Computed values

1. In2GaAlAs4 (space group Pmm2), +3.6% biaxial strain in the (010) plane, other dimensions held: PBEsol avg. NN distance r_NN 2.582 Å, shortest bond length from Ga to its first coordination sphere 2.534 Å, longest center-to-vertex distance in the Ga coordination polyhedron 2.560 Å
2. C, atomically thin sheet: PBE (remark: without LO-TO splitting) top zone-centre optical mode 1560 cm^-1
3. WMo3Te8 (space group P-6m2): rVV10 theoretical bandgap energy 0.7 eV
4. hexagonal close-packed Ta: WC electronic density of states near the Fermi level (within about 0.2 eV) 1.307 states/eV per atom